{"formula": "ZrN", "sg": "Fm-3m", "case": "in shear on (111) along [-1-12], other stresses relaxed", "xc": "r²SCAN", "distance between the Zr-N neighbours that the load stretches most (at 17.5% shear strain) [Å]": 2.475}